Calculated properties

DFT (r2SCAN) run on zinc-blende AlAs in F-43m, O on As's site, charge +1, C3v symmetry, atom: the defect's O, with 3 Al as neighbours (remark: the structure may be metastable in r2SCAN) finished: Einstein frequency along the stiffest axis (all other atoms fixed) = 415 cm⁻¹, Einstein-oscillator wavenumber ν̃_E for one atom vibrating along its second-stiffest axis in an otherwise rigid lattice = 414 cm⁻¹, lowest vibrational wavenumber from the single-atom partial Hessian (all other atoms frozen) = 308 cm⁻¹